First-principles data

Within r2SCAN+rVV10 with HSE06 band edges, H vacancy in C14H13N5O5 [P-1] (site 2i at 0.32 0.48 0.48) (remark: further charges may be stable) is found to have a ZPL position for electron capture by a center of charge +1 of 1.72 eV, a reorganisation energy λ for electron capture by a centre of charge +1 of 0.42 eV, an average phonon energy for electron capture in charge state +1 of 135 meV, a classical barrier height Eb for radiationless electron capture at defect charge +1 of 1.02 eV, a free-to-bound emission peak (radiative electron capture, initial q = +1) of 1.31 eV and a spectral width of the emission at T = 300 K (e⁻ capture, initial q = +1) of 0.56 eV.
Within r2SCAN with HSE06 band edges, F on the O site in magnesium selenate [Pnma] (8d site (0.12, 0.05, 0.33)) is found to have a zero-phonon line (ZPL) for hole capture at q = 0 of 2.94 eV, a lattice reorganization energy λ (h⁺ capture, initial q = 0) of 1.94 eV, a mean phonon energy ħω for hole capture at q = 0 of 45 meV, a lower-bound Huang-Rhys factor for capture of a hole by the defect with charge 0 of 42.8, a classical barrier for nonradiative hole capture in charge state 0 of 0.13 eV and an emission maximum assuming radiative hole capture by a center of charge 0 of 1.01 eV.